DFT results

PBEsol on r²SCAN+rVV10 geometries run on Pca2_1 ZrO2 (100) slab in vacuum (6 cation layers), c-axis polarization, clean 1×2 cell, 1 substitutional La on Zr and 1 substitutional F on O per 51 Å² cell, dopants in the surface layer of cations (remark: not checked against measurements; the doped film is only metastable) finished: La dopant solution energy vs. hexagonal La2O3 and HF taken in and monoclinic ZrO2 and H2O expelled = -2.235 eV per La, E_vac offset change vs. undoped film (dopant-side face − far face) = -0.75 eV